First-principles data

Q: What does transition-state theory on CCSD(T)//PBE0-D3(BJ) give for the gas-phase reaction SbH2(tBu) → SbH + isobutane (remark: not checked against measurements; the products need a change of spin)?
A: The log10 of the high-pressure-limit rate constant in s⁻¹ at 200 °C is -6.1, the log10 of the high-pressure-limit rate constant in s⁻¹ at 300 °C is -2.7 and the log10 of the high-pressure-limit rate constant in s⁻¹ at 400 °C is -0.3.

Task: estimate the r2SCAN result for an O atom (bonded to 4 Ga; 3.04 Å from the defect) at an O vacancy holding one H (charge +1; as H on metal; the missing O was bonded to 3 Ga; nearest metals Ga at 2.0 Å, Ga at 2.4 Å, Ga at 2.5 Å, Ga at 3.1 Å and Zn at 3.5 Å) in amorphous oxide of Ga and Zn in the atomic ratio 5:1 (remark: not checked against measurements; a learned potential made the glass; without the cell's charged background, about 0.2 eV higher per unit of positive charge; with the core hole its sign may differ).
Answer: initial-state ΔBE(O 1s) vs. the O mean in the defect-free film -0.13 eV and initial-state O 1s core-level binding energy shift relative to the same atom in the defect-free structure -0.01 eV

Task: estimate the r2SCAN+rVV10 result for the reaction Zn(NH2)2* → Zn vacancy + Zn(NH2)2(g) at a top Zn atom (originally bonded to 4 F and 1 O) on fluorinated wurtzite ZnO(10-10), with 11.9 F per nm² (1.34 nm² cell) (remark: not checked against measurements; the surface is metastable, as it has a lower form).
Answer: desorption energy of the etching product 3.47 eV

Task: estimate the LAK on r2SCAN geometries result for a Zn atom (bonded to 5 O; 3.07 Å from the defect) at interstitial H (charge +1; as a hydroxyl; nearest metals Zn at 2.3 Å, In at 2.5 Å, Zn at 2.6 Å, Ga at 2.6 Å and Zn at 2.8 Å) in amorphous-phase InGaZnO$_4$ (remark: such values missed their lab check; a learned potential made the glass; the sign means little, as η is near 1).
Answer: zinc-67 quadrupolar coupling C_Q -17.5 MHz

Q: What does scalar-relativistic CCSD(T) give for the isolated neutral Rb–Nb diatomic system (zero of energy at infinitely separated atoms, lowest electronic state obtained) (remark: not checked against measurements)?
A: The interaction potential at an internuclear distance of 0.9 Å is 308.4 eV, the interaction potential at an internuclear distance of 1 Å is 202.3 eV, the interaction potential at an internuclear distance of 1.1 Å is 134.3 eV, the interaction potential at an internuclear distance of 1.2 Å is 89.77 eV, the interaction potential at an internuclear distance of 1.3 Å is 60.45 eV and the interaction potential at an internuclear distance of 1.4 Å is 40.73 eV.

Q: What does r2SCAN with HSE06 band edges give for a Mo$_{\mathrm{Ga}}$ center in beta-Ga$_2$O$_3$ [C2/m] (Wyckoff position 4i, 4-fold coordinated by O at 1.85 Å on average, chemical potentials chosen to minimize the formation energy, μ_Mo = -0.08 eV and μ_Ga = -0.52 eV referenced to the elements) (remark: not checked against measurements)?
A: The formation energy (charge +2, Fermi level at VBM) is -4.18 eV, the formation energy (charge +1, Fermi level at VBM) is -1.42 eV and the formation energy with the Fermi level at midgap is 0.01 eV.

Q: What does ωB97M-V/SMD//B3LYP-D4 with no outer waters and a literature proton hydration energy give for the aqueous equilibrium [Si(C4H4O6)(OH)3]⁻ ⇌ [Si(C4H3O6)(OH)3]²⁻ + H⁺ (ligand, in any protonation state: L-tartrate) (remark: this method missed its lab check; the method's mean absolute error on like measurements is 4.1 log units)?
A: The pKa value at 25 °C is 2.7 and the ΔG° of reaction at 25 °C is 15.2 kJ/mol.

Q: What does a collision-limit estimate on ωB97M(2)//PBE0-D3(BJ) with Lindemann falloff give for the gas-phase reaction CH2F2 → CH2F + F (remark: not checked against measurements)?
A: The common logarithm of an upper bound to k in s⁻¹ at 300 °C, N$_2$ bath gas at 100 Pa is -30.8.

Task: estimate the ωB97M-V/C-PCM//B3LYP-D4 result for the cleavage of the Ti–O bond by H$_2$O$_2$ (O–O bond retained) in water for the Ti(OH)$_3$-OTi(OH)$_3$ cluster model of TiO$_2$ (3 additional explicit H₂O, etchant at 1 mol L⁻¹, path starting with binding of the new group at the metal center) (remark: this method missed its lab check; includes the metal's uptake of water; the metal may hold too few waters; forms with a further bridge, which can be much lower, were left out).
Answer: Gibbs free energy of the reactant complex relative to the separated reactants at 25 °C 6.8 kJ/mol, Gibbs energy of activation Δ‡G for TS1 measured from the isolated reactants (formation of the Ti-O bond, 25 °C) 15.4 kJ/mol, free-energy difference at 25 °C (first intermediate, with the bond intact and a non-water entering group attached to the metal, minus separated reactants) 7.9 kJ/mol, Gibbs free energy of TS2 (2 H transfers) relative to the separated reactants at 25 °C 54.8 kJ/mol, second-intermediate free energy referenced to the free reactants (bond not yet broken, entering group other than water bonded to the metal, 25 °C) -12.3 kJ/mol and Gibbs energy at 25 °C of the third activated complex (formation of the Ti–O bond and transfer of hydrogen) taking the separated reactants as zero 3.6 kJ/mol

Q: What does r2SCAN give for polar orthorhombic (Pca21) Hf0.5Zr0.5O2 with Ca on 3.12% of the cation sites and compensating vacancies on 1.56% of the O sites ((111) film at -1% biaxial strain, one quasi-random Zr16Hf15CaO63 cell, single domain, axis 1 the long one and 3 along the polarization as counted from fluorite) (remark: not checked against measurements)?
A: The d$_{33}$,eff of a clamped film along the film normal is -3.08 pm/V.

Q: What does r2SCAN+rVV10 give for monoclinic (P21/c) ZrO2 with Ga on 6.25% of the cation sites and compensating vacancies on 1.56% of the O sites (clamped to the polar phase's (001) plane at -1% biaxial strain, in its own lowest orientation, one quasi-random Zr30Ga2O63 cell) (remark: not checked against measurements)?
A: The shortest lattice parameter of the pseudocubic cell is 5.000 Å, the intermediate axis length of the pseudocubic unit cell is 5.208 Å and the longest pseudocubic axis is 5.322 Å.

Task: estimate the PBE0-D3(BJ)//ωB97X-D3(BJ) result for the gas-phase dissociation Se(OEt) → Se + OEt (remark: not checked against measurements; a structure keeps a stray imaginary mode).
Answer: bond dissociation energy at 0 K 2.32 eV